r²SCAN+U, scaled to measurement gives SrCa2(OH)F5 (space group R-3m, #166) an energy of Mn²⁺'s emission from r2SCAN+U of 2.39 eV. r²SCAN+rVV10, averaged at 300 K predicts that HoSbO4 (space group P-1, #2) has a mean hole mass of 10.95 mₑ. r²SCAN+rVV10 predicts that MgInAlS4 (space group Pnma, #62) has a volume of 20.9 Å³ per atom. DFT-HSE06 predicts that Sr3(AsO4)2 (space group R-3m) has a calculated least direct gap of 6.21 eV.